{"formula": "Ta substituting for Rh at the Σ5 (310)[001] symmetric tilt grain boundary in RhAl with the CsCl structure", "case": "substituting on the most compressed Rh site, one solute atom per 0.84 nm²", "xc": "DFT-r2SCAN", "remark": "not checked against measurements", "segregation energy E_seg (zero: solute substituting in bulk RhAl, negative: bound) [eV]": -0.15}